DFT results

compound & symmetry & case & theory & result \\
\hline
SnMgO$_{2}$ & - & 2D sheet, uniaxially strained by -1.5% along a shortest lattice vector & HSEsol & calculated direct band gap 3.920 eV \\
Mn2OS & R-3m & - & PBE & conduction-band effective mass 0.34 m_0 \\